{"formula": "ScHf2Zn9", "sg": "C2/m, #12", "xc": "r2SCAN", "near-Fermi-level density of states (DOS, window half-width ≈ 0.4 eV) [states/eV per atom]": 0.586}
{"formula": "La5Ag3", "sg": "P4/mmm, #123", "case": "point defect Y_La (next to 8 Ag and 6 La), 1 in 20", "xc": "r2SCAN+SOC", "near-Fermi-level density of states (DOS, window half-width ≈ 0.4 eV) [states/eV per atom]": 1.137}
{"formula": "AuInSn2", "sg": "R3m", "case": "(11-20) surface, 6.5 Å film", "xc": "LDA", "remark": "doubtful", "work function Φ [eV]": 4.18}
{"formula": "Si7C4Ge3", "sg": "R3, #146", "xc": "r2SCAN", "ΔH_f [eV/atom]": 0.12}
{"formula": "IrNi(001)", "sg": "I4_1/amd, #141", "case": "7.5 Å film", "xc": "SevenNet-0 (machine-learned potential)", "surface energy σ [J/m2]": 2.42}
{"formula": "La2AuGe", "sg": "P4/mmm, #123", "xc": "BEEF-vdW", "near-Fermi-level density of states (DOS, window half-width ≈ 0.2 eV) [states/eV per atom]": 0.994, "mean Fermi speed [10⁵ m/s]": 3.081}
{"formula": "cesium hexafluoroaurate(11-20)", "sg": "R-3, #148", "case": "11.9 Å film", "xc": "r2SCAN", "computed min. direct gap [eV]": 2.839}
{"formula": "Fe4PtPd", "sg": "F-43m, #216", "xc": "EAM (force field)", "G_VRH [GPa]": 86.64, "Young's modulus (Voigt–Reuss–Hill average) [GPa]": 229.2, "elastic constant C11 [GPa]": 309.9, "elastic constant C12 [GPa]": 168.3, "elastic constant C44 [GPa]": 99.17, "VRH Poisson's ratio": 0.323}
{"formula": "SnGe4Si", "sg": "I-4m2", "xc": "PBEsol", "softest optical mode frequency at q = 0 (negative if unstable) [1/cm]": 53.86}
{"formula": "tungsten diarsenide", "sg": "C2/m, #12", "case": "point defect Au_W, 1 in 12", "xc": "PBEsol", "near-Fermi-level density of states (DOS, window half-width ≈ 0.4 eV) [states/eV per atom]": 0.429}
{"formula": "Sc8P3S4", "sg": "C2/m, #12", "xc": "AM05", "near-Fermi-level density of states (DOS, window half-width ≈ 0.4 eV) [states/eV per atom]": 0.419}
{"formula": "FeBi2HfO6(010)", "sg": "P2_1/c, #14", "case": "12.0 Å film", "xc": "r2SCAN", "largest local magnetic moment (spin contribution) [Bohr magnetons]": 3.471}